{"compound": "gaseous CoCl2(py)", "system": "name: dichloro(pyridine)cobalt", "method": "binary-encounter-Bethe (BEB) theory on Hartree-Fock orbitals with an ωB97M-V threshold", "remark": "not checked against measurements; its ionization threshold is unsure; Hartree-Fock's electronic state may differ from DFT's", "total electron impact ionisation cross-section at 70 eV [Å²]": 19.9, "total electron impact ionisation cross-section at 100 eV [Å²]": 19.6, "total electron impact ionisation cross-section at 200 eV [Å²]": 16.0, "total electron impact ionisation cross-section at 500 eV [Å²]": 9.67, "total electron impact ionisation cross-section at 1000 eV [Å²]": 5.96}
{"compound": "gaseous SiHMe", "system": "name: hydrido(methyl)silicon", "method": "binary-encounter-Bethe (BEB) theory on Hartree-Fock orbitals with an ωB97M-V threshold", "remark": "not checked against measurements", "total electron impact ionisation cross-section at 70 eV [Å²]": 7.28, "total electron impact ionisation cross-section at 100 eV [Å²]": 6.76, "total electron impact ionisation cross-section at 200 eV [Å²]": 5.02, "total electron impact ionisation cross-section at 500 eV [Å²]": 2.80, "total electron impact ionisation cross-section at 1000 eV [Å²]": 1.66}
{"compound": "gaseous SnH3I", "system": "name: trihydridoiodotin", "method": "binary-encounter-Bethe (BEB) theory on Hartree-Fock orbitals with an ωB97M-V threshold", "remark": "not checked against measurements", "total electron impact ionisation cross-section at 70 eV [Å²]": 10.6, "total electron impact ionisation cross-section at 100 eV [Å²]": 9.60, "total electron impact ionisation cross-section at 200 eV [Å²]": 6.86, "total electron impact ionisation cross-section at 500 eV [Å²]": 3.72, "total electron impact ionisation cross-section at 1000 eV [Å²]": 2.18}
{"compound": "gaseous ZrEtCl3", "system": "name: trichloro(ethyl)zirconium", "method": "binary-encounter-Bethe (BEB) theory on Hartree-Fock orbitals with an ωB97M-V threshold", "remark": "not checked against measurements; Hartree-Fock's electronic state may differ from DFT's", "total electron impact ionisation cross-section at 70 eV [Å²]": 18.0, "total electron impact ionisation cross-section at 100 eV [Å²]": 17.5, "total electron impact ionisation cross-section at 200 eV [Å²]": 13.7, "total electron impact ionisation cross-section at 500 eV [Å²]": 7.98, "total electron impact ionisation cross-section at 1000 eV [Å²]": 4.82}
{"compound": "gaseous InCl2(NC4H8)", "system": "name: dichloro(pyrrolidino)indium", "method": "binary-encounter-Bethe (BEB) theory on Hartree-Fock orbitals with an ωB97M-V threshold", "remark": "not checked against measurements", "total electron impact ionisation cross-section at 70 eV [Å²]": 21.1, "total electron impact ionisation cross-section at 100 eV [Å²]": 20.7, "total electron impact ionisation cross-section at 200 eV [Å²]": 16.7, "total electron impact ionisation cross-section at 500 eV [Å²]": 9.94, "total electron impact ionisation cross-section at 1000 eV [Å²]": 6.07}
{"compound": "gaseous SiCl2(OMe2)", "system": "name: dichloro(dimethyl ether)silicon", "method": "binary-encounter-Bethe (BEB) theory on Hartree-Fock orbitals with an ωB97M-V threshold", "remark": "not checked against measurements", "total electron impact ionisation cross-section at 70 eV [Å²]": 16.4, "total electron impact ionisation cross-section at 100 eV [Å²]": 15.8, "total electron impact ionisation cross-section at 200 eV [Å²]": 12.4, "total electron impact ionisation cross-section at 500 eV [Å²]": 7.19, "total electron impact ionisation cross-section at 1000 eV [Å²]": 4.33}
{"compound": "gaseous n-Si4H10", "system": "name: tetrasilane", "method": "binary-encounter-Bethe (BEB) theory on Hartree-Fock orbitals with an ωB97M-V threshold", "remark": "not checked against measurements", "total electron impact ionisation cross-section at 70 eV [Å²]": 16.7, "total electron impact ionisation cross-section at 100 eV [Å²]": 15.4, "total electron impact ionisation cross-section at 200 eV [Å²]": 11.3, "total electron impact ionisation cross-section at 500 eV [Å²]": 6.20, "total electron impact ionisation cross-section at 1000 eV [Å²]": 3.65}
{"compound": "gaseous Ta(NtBu)F3", "system": "name: (tert-butylimido)trifluorotantalum", "method": "binary-encounter-Bethe (BEB) theory on Hartree-Fock orbitals with an ωB97M-V threshold", "remark": "not checked against measurements; Hartree-Fock's electronic state may differ from DFT's", "total electron impact ionisation cross-section at 70 eV [Å²]": 17.9, "total electron impact ionisation cross-section at 100 eV [Å²]": 18.1, "total electron impact ionisation cross-section at 200 eV [Å²]": 15.3, "total electron impact ionisation cross-section at 500 eV [Å²]": 9.44, "total electron impact ionisation cross-section at 1000 eV [Å²]": 5.85}